* Al15HfTb4 (space group R-3m, rhombohedral): r²SCAN width of the hyperbolic range of photon energy 0.00 eV, chroma C* 1, lightness L* 80, redness a* 0.00, yellowness b* -1, least plasma energy over polarisations 3.54 eV
* Mg5Sr (space group P6/mmm, hexagonal): r²SCAN width of the hyperbolic range of photon energy 0.00 eV, chroma C* 2, lightness L* 90, redness a* -1, yellowness b* 2, least plasma energy over polarisations 4.89 eV
* CN3Ta4 (space group Pm-3m, cubic): r²SCAN width of the hyperbolic range of photon energy 0.00 eV, chroma C* 6, lightness L* 96, redness a* -2, yellowness b* 5, least plasma energy over polarisations 9.65 eV
* GeLi6S2Sb (space group I4/mmm, tetragonal): r²SCAN width of the hyperbolic range of photon energy 1.23 eV, chroma C* 23, lightness L* 78, redness a* -7, yellowness b* 22, least plasma energy over polarisations 0.51 eV
* TiW3 (space group Fm-3m): r²SCAN width of the hyperbolic range of photon energy 0.00 eV, chroma C* 3, lightness L* 78, redness a* -1, yellowness b* 2, least plasma energy over polarisations 7.42 eV
* Ag4Br (space group Cmcm): r²SCAN width of the hyperbolic range of photon energy 1.36 eV, chroma C* 8, lightness L* 72, redness a* 4, yellowness b* 7, least plasma energy over polarisations 0.82 eV
* K2MgSb (space group Cmcm, orthorhombic): r²SCAN width of the hyperbolic range of photon energy 0.00 eV, chroma C* 3, lightness L* 65, redness a* -3, yellowness b* -2, least plasma energy over polarisations 1.42 eV
* Al3La4 (space group P6/mmm, hexagonal): r²SCAN width of the hyperbolic range of photon energy 0.00 eV, chroma C* 1, lightness L* 87, redness a* -1, yellowness b* 1, least plasma energy over polarisations 3.08 eV